r2SCAN gives La5O12Sn2 [C2/m] a magnetisation of 0.039 T and a spin polarisation at Fermi level of -97 %.

r2SCAN predicts that AlCoPtTi [F-43m] has a magnetisation of 0.42 T and a spin polarisation at Fermi level of 94 %.

r2SCAN gives Au3Pd8 [C2/m] a magnetisation of 0.13 T and a spin polarisation at Fermi level of -51 %.

r2SCAN+rVV10 gives Bi2GeY4 [I-42d] a magnetisation of 0.12 T and a spin polarisation at Fermi level of 74 %.